{"formula": "Sr2Ca2Cd2P2BiSb", "sg": "Cm", "xc": "DFT-HSE06", "density ρ [g/cc]": 4.997, "mean NN distance [Å]": 2.835, "unit cell dimension a [Å]": 16.83, "lattice constant b [Å]": 4.467, "lattice parameter c [Å]": 7.718, "conventional unit-cell parameter β [°]": 90.38}
{"formula": "TaVN2", "sg": "Pmn21, No. 31", "xc": "DFT-r2SCAN", "density ρ [g/cc]": 9.089, "mean NN distance [Å]": 1.925, "unit cell dimension a [Å]": 3.084, "lattice constant b [Å]": 5.566, "lattice parameter c [Å]": 5.533, "average distance from the V site to its 4 nearest neighbors [Å]": 1.967}